Computed values

- amorphous InGaZnO4 generated with a cooling rate of 3 K/ps, O atom (bonded to 2 In and 2 Ga; 2.53 Å from the defect) at an O vacancy (charge +2; the missing O was bonded to 2 In and 1 Ga; nearest metals In at 2.0 Å, Ga at 2.1 Å, Ga at 2.5 Å, In at 2.7 Å and Ga at 3.3 Å): DFT (r2SCAN) (remark: such values missed their lab check; a learned potential made the glass) quadrupole coupling C_Q of ¹⁷O -2.37 MHz, field-gradient asymmetry η 0.19
- ferroelectric o-phase (Pca21) ZrO2 (001) layer between two grounded Ti-terminated TiN (111) contacts, 8 cation planes thick, rock-salt TiN strained to fit the film, abrupt single-domain model, polarization counted from cubic fluorite, with 1/2 O removed for each outermost cation at its top interface: RPBE on r2SCAN+rVV10 geometries (remark: not checked against measurements; a band edge is near the Fermi level in r2SCAN+rVV10, so carriers may spill into the film; electrons in the film probably pin an interface's barrier) difference between the polarities in the two interfaces' mean electron barrier (polarized up minus down) -0.16 eV
- α-cristobalite SiO2(101) with 4.9 single silanols per nm², reaction O-WF5* + MeOH → O-WF4(OMe)* + HF (co-reactant's ligand exchange; following O-H* + WF6 → O-WF5* + HF; the grafted W is bonded to one O of the surface), 1.63 nm² cell: transition-state theory on HSE06-D3(BJ)//r2SCAN+rVV10 with a ωB97M-V cluster correction (remark: r2SCAN+rVV10 missed its lab check on barriers) log10 of the rate of crossing the barrier in s⁻¹ (from the gas at 1 Torr, per free site, 100 °C) -3.5, log10 of the rate of crossing the barrier in s⁻¹ (from the gas at 1 Torr, per free site, 200 °C) -2.9, log10 of the rate of crossing the barrier in s⁻¹ (from the gas at 1 Torr, per free site, 300 °C) -2.5, log10 of the rate of crossing the barrier in s⁻¹ (from the gas at 1 Torr, per free site, 400 °C) -2.2, log10 of the rate constant of crossing the barrier in s⁻¹ (from the adsorbed state, 100 °C) -3.0, log10 of the rate constant of crossing the barrier in s⁻¹ (from the adsorbed state, 200 °C) -0.3
- polar o-ZrO2 co-doped on the cation sublattice with Ga (3.12%) and V (3.12%), stress-free cell, one SQS of composition Zr30GaVO64, uniform +P to -P reversal, polar ↔ spacer layers: DFT (LDA) (remark: not checked against measurements) switching barrier 18.7 meV per formula unit, energy of the reversed state relative to the start, with the dopants left in place -0.5 meV per formula unit, spontaneous polarization (half the charge switched along c) 50.3 μC/cm²
- rhombohedral BaTiO3 in R3m, Sb on Ti's site: DD-RSH-CAM (remark: this method missed its lab check on levels) emission width at 300 K (hole capture at charge 0) 0.74 eV
- aqueous oxidation of the Si-Si bond of SiH(OH)-SiH2 in the ring SiH(OH)(SiH2)3 (a cluster model of amorphous silicon) by H2O2, reactants plus 3 explicit H2O, etchant conc. 1 M, multistep oxidative route: PBE0-D3(BJ)/SMD//B3LYP-D4 (remark: this method missed its lab check; the change with temperature is unreliable) log10 of the Eyring rate per bond in s⁻¹ (80 °C, 1 mol/L of etchant) 1.4
- the reaction Al(iPr-amd)(C2H5)2* → Al(C2H5)2* + iPr-amd* on Al-terminated NiAl(100), iPr-amd: N,N'-diisopropylacetamidinate: harmonic transition-state theory on optB88-vdW//rev-vdW-DF2 (remark: the same calculation in rev-vdW-DF2 missed its lab check on barriers) log10 of the backward rate constant in s⁻¹ (300 °C, per site at unit coverages) 1.7, log10 of the reaction probability per collision from the gas (300 °C) 0.0
- initially bare cubic TaN(100), then modified (added Cl: 2.6 per nm²), recoil ejection of Cl from the surface, kick along the outward normal to the Cl atom, which has 1 Cl-Ta bond to the surface and is outermost, 0.77 nm² cell at 0 K: r2SCAN molecular dynamics (remark: not checked against measurements; the fragment may still share charge with the slab where its flight was stopped) outward kinetic energy left to the Cl once it has escaped (estimated after a recoil of 4.657 eV) 0.14 eV
- COOH adsorbed at Rh(111) with 2.5 nm⁻² of pre-adsorbed Me-amd, 1.57 nm² cell, Me-amd: N,N'-dimethylacetamidinate: r2SCAN+rVV10//rev-vdW-DF2 (remark: the same calculation in rev-vdW-DF2 missed its lab check on clean surfaces; the slab's lower magnetic state isn't used; the clean surface's cell may differ in width) change in adsorption energy from the clean surface (positive if weaker) -0.32 eV
- bare amorphous Al2O3, C atom (in C2H5S; bonded to 3 H and C) of reacted EtSH (split into C2H5S (on Al) and H (on O)), coverage 0.90 per nm²: r2SCAN+rVV10 (remark: one small patch, and a learned potential made the glass; other products may be lower) shortest bond length C-H 1.09 Å, longest bond length C-H 1.10 Å, bond length C-C 1.52 Å, height above the adsorbate-free surface's top heavy atom 1.7 Å
- a single Co adatom on Ti(0001) under 3% of biaxial compression: RPBE (remark: not checked against measurements; probably depends on the cell's size; functionals disagree on its spin; the clean slab's structure differs between functionals) hopping diffusion barrier in the easiest direction 0.214 eV
- amorphous In-Zn oxide (In:Zn = 1:3), O atom (bonded to 1 In and 3 Zn; 3.42 Å from the defect) at an O vacancy holding one H (charge -1; as H on metal; the missing O was bonded to 1 In and 3 Zn; nearest metals In at 1.5 Å, Zn at 1.8 Å, Zn at 1.9 Å, Zn at 2.2 Å and In at 3.3 Å): DFT (r2SCAN) (remark: such values missed their lab check; a learned potential made the glass; it may ionize in a larger cell; metals trap two of the electrons, and in HSE06 such forms are almost never as stable as charge +1) quadrupole coupling C_Q of ¹⁷O 1.51 MHz, field-gradient asymmetry η 0.78
- a shorted capacitor of polar (Pca21) HfO2 (001) between Ti-ended TiN(111) electrodes, 8 cation planes thick, rock-salt TiN strained to fit the film, abrupt single-domain model, polarization counted from cubic fluorite, with 1 O added for each outermost cation at its top interface, at the bottom electrode: RPBE on r2SCAN+rVV10 geometries (remark: the same calculation in r2SCAN+rVV10 missed its lab check; includes any change in the interface's bonding) change in the electron barrier on polarization switching (pointing away from the electrode minus toward it) -0.20 eV
- cubic Y2O3, O self-interstitial complexed with Ge replacing Y, charge +2, spin 1/2, on the Y site with 6 O at a mean 2.28 Å, about C1 symmetry, nucleus: Y with 6 O at 2.20 to 2.46 Å, 2.35 Å from the atom with the most spin: r2SCAN on HSE06 geometries net spin on the atom (in its Voronoi cell) -0.005 electrons
- H-Ge(111) surface with each top Ge atom singly terminated, etch step (*Ge)GeCl3 + HCl(g) → *GeH + GeCl4(g) (HCl breaking the last Ge-Ge back bond), simulation cell of 1.25 nm²: HSE06-D3(BJ)//r2SCAN+rVV10 (remark: not checked against measurements) adsorption energy before reaction (negative if bound) -0.27 eV, reaction energy (from the separated reactants to the separated products) 0.66 eV, reaction energy (from the separated reactants to the adsorbed products, before desorption) 0.34 eV, desorption energy of the gaseous product 0.32 eV
- a shorted capacitor of polar (Pca21) Hf0.5Zr0.5O2 (001) between Mo(110) electrodes, 8 cation planes thick, ordered alloy, bcc Mo strained to fit the film, abrupt single-domain model, polarization counted from cubic fluorite, with 1 O added for each outermost cation at its top interface, polarized toward the top interface: RPBE on r2SCAN+rVV10 geometries (remark: not checked against measurements) shift of the top interface's electron barrier from the stoichiometric interface's 0.06 eV
- Si3H8* on Si-terminated CoSi2(111) precovered by CO* at 3.6 nm⁻², in-plane cell area 1.12 nm²: RPBE//rev-vdW-DF2 (remark: the same calculation in rev-vdW-DF2 missed its lab check on clean surfaces) adsorption energy (negative if bound) 0.38 eV, change in adsorption energy from the clean surface (positive if weaker) 0.09 eV
- Aurivillius-phase SrBi2Ta2O9 in Cmc21, No. 36, Mn replacing Bi: hybrid DFT (HSE06) (remark: a further charge may be stable; this method missed its lab check) highest stable charge 4 e, lowest stable charge -1 e
- 4H-SiC in P63mc, Ca on Si's site, 4H polytype, charge +1, spin 3/2, on the quasi-cubic site of Si, about Cs symmetry, nucleus: C with 4 Si at 1.88 to 1.89 Å, 2.86 Å from the atom with the most spin, mean of 2 alike: PBEsol on HSE06 geometries (remark: a state with opposed spins is lower; the ground state is unsure) isotropic ¹³C hyperfine coupling a 3.49 MHz, axial ¹³C hyperfine coupling b (A∥ = a + 2b) 2.10 MHz, net spin on the atom (in its Voronoi cell) 0.058 electrons
- bare Si0.5Ge0.5(100), with buckled dimers (p(2×2)), O atom (bonded to Mo) of intact adsorbed MoO2Cl2, coverage 0.82 per nm²: r2SCAN ΔSCF on r2SCAN+rVV10 geometries (remark: not checked against measurements; one random arrangement of the alloy; at best metastable, as a reacted form is lower; less sure, as electrons probably drifted into a level that the hole pulls down) core-level O 1s binding-energy shift (relative to O bonded to Mo in gaseous MoO2Cl2) -2.40 eV, final-state (screening) part of the O 1s shift (relative to O bonded to Mo in gaseous MoO2Cl2) -2.75 eV
- missing O atom near the interface of noncrystalline SiO2 with the β-Ga2O3(-201) surface, 5.1 Å into the amorphous SiO2 from interface 1, total charge 0, reaction: Si-Si + H2 → Si-H + H-Si: RPBE (remark: one path at one site in one model; not checked against measurements) reverse barrier 2.36 eV
- zinc and germanium co-doped zinc blende AlN, 25 at.% Zn and 25 at.% Ge on the cation sublattice, fully relaxed, single Al24Zn12Ge12N48 SQS: HSE06 on r2SCAN+rVV10 geometries (remark: this method missed its lab check) calculated band gap (counting any defect levels) 2.74 eV
- an SnS-type monolayer of SnGeSSe (Ge and Se above, Sn and S below), relaxed from a polar start: DFT (LDA) (remark: not checked against measurements) lattice constant along the armchair axis 4.066 Å, lattice constant along the zigzag axis 3.962 Å, thickness between its outer atomic planes 2.66 Å, polar displacement of the metals along the armchair axis 0.211 Å, in-plane 2D polarization 230 pC/m, electrostatic potential step (vacuum above minus below) -0.424 V
- Ru(0001), with a quarter layer of O in hcp hollows (2×2), band of the C-C stretch of CH3 bonded to C (mixed with the skeletal bend at C bonded to three C and Pt; skeletal bend at Pt bonded to seven C and two Ru; one mode per cell) at the reacting site after the step Pt(MeCp)Me3 → Pt(MeCp)Me2* + Me*, in-plane cell area of 1.0 nm²: r2SCAN+rVV10 (remark: the product may have lower forms) mean length of the stretching bonds 1.487 Å, Cartesian force constant between the bond's two atoms (along the bond) 22.4 eV/Å², share of the named motion in the band 38 %
- a shorted capacitor of tetragonal (P4mm) PbZr0.5Ti0.5O3 (001) between SrO-ended SrVO3(001) electrodes, 17 cation planes thick, ending in (Zr,Ti)O2, ordered alloy, cubic perovskite SrVO3 strained to fit the film, abrupt single-domain model: LDA on r2SCAN+rVV10 geometries (remark: the same calculation in r2SCAN+rVV10 missed its lab check; sensitive to spin; carriers spilled into the film in r2SCAN+rVV10, so barriers and fields reflect a pinned band edge, not the interface; includes any change in the interface's bonding) change in the electron barrier on polarization switching (pointing away from the electrode minus toward it) 1.65 eV
- reaction AlH3(N(CH3)3)* → AlH2(N(CH3)3)* + H* on Al-terminated Al3Ti(110) precovered with 15.0 F per nm², in-plane cell area 1.4 nm²: harmonic transition-state theory on rev-vdW-DF2 (remark: this method missed its lab check on clean surfaces' barriers; the layer has a lower arrangement that the search missed; the barrier may be far too high, as the path may not begin at the reactant's lowest pose; the surface itself rearranges; counts from the reactant's rearranged layer; the top may be too high, as its layer is in a higher form than the reactant's; may include a further rebuilding of the surface; any barrier to entering the layer is left out; may be too fast, as any rise to the separated fragments isn't counted) log10 of the reaction probability per collision from the gas (300 °C, if the layer doesn't block it) -7.2
- AlClI2* on Al/Co-terminated CoAl(110) precovered with 6.6 Cl*/nm², in-plane cell area 0.91 nm²: rev-vdW-DF2 (remark: this method missed its lab check on clean surfaces; the layer rearranges into a higher form than its reference, and a lower one may exist) adsorption energy (negative if bound) -1.00 eV
- ordered Hf0.5Zr0.5O2 in Pc, No. 7, Si replacing Hf complexed with Mg replacing Hf, polar orthorhombic phase, Hf and Zr in alternate (001) planes, charge -1, spin 1/2, about C1 symmetry, nucleus: Zr with 7 O at 2.10 to 2.22 Å, 2.15 Å from the atom with the most spin: DD-PBE0 on HSE06 geometries (remark: this charge is never the stable one; the isotropic part is numerically unsure by about 3 MHz; the isotropic part lacks core polarization) isotropic ⁹¹Zr hyperfine coupling a 8.38 MHz
- gaseous ZnEt(nPr), name: ethyl(propyl)zinc: G0W0@ωB97X-D3(BJ)//ωB97X-D3(BJ) (remark: not checked against measurements) binding energy of occupied level 8 (counted from the highest, with levels of like energy grouped) 14.2 eV, binding energy of occupied level 9 (counted from the highest, with levels of like energy grouped) 14.8 eV, binding energy of occupied level 10 (counted from the highest, with levels of like energy grouped) 15.4 eV, binding energy of occupied level 11 (counted from the highest, with levels of like energy grouped) 16.3 eV, binding energy of occupied level 12 (counted from the highest, with levels of like energy grouped) 16.5 eV, binding energy of occupied level 13 (counted from the highest, with levels of like energy grouped) 19.1 eV
- gas-phase conversion of Al(CH3)2Cl to Al(CH3CH2O)(CH3)2 via protonolysis by CH3CH2OH with release of HCl: PW6B95-D3(BJ)//ωB97X-D3(BJ) reaction enthalpy at 298 K 29.4 kJ/mol
- amorphous ternary oxide containing indium and gallium in a mole ratio of 1 to 2, Ga atom (bonded to 4 O; to 5 O without the defect; 1.97 Å from the defect) at an O vacancy with two H 3.5 and 4.1 Å away (charge 0; as two H on metals; the missing O was bonded to 1 In and 2 Ga; the metals nearest to the vacant site are Ga at 2.0 Å, In at 2.0 Å, Ga at 2.3 Å, In at 3.0 Å and In at 3.5 Å): DFT (r2SCAN) (remark: not checked against measurements; a learned potential made the glass; with the core hole its sign may differ) initial-state Ga 1s binding-energy shift (relative to its element's mean in the defect-free film) 0.37 eV, initial-state Ga 1s binding-energy shift (relative to the same atom without the defect) 0.74 eV
- wurtzite AlN, Zr replacing Al complexed with S replacing N, charge 0, spin 1, about C3v symmetry, nucleus: Al with 4 N at 1.83 to 1.91 Å, 3.2 Å from the atom with the most spin, mean of 6 alike: hybrid DFT (HSE06) (remark: the sign means little, as η is near 1) quadrupole coupling eQVzz/h of ²⁷Al -3.84 MHz, field-gradient asymmetry η 0.95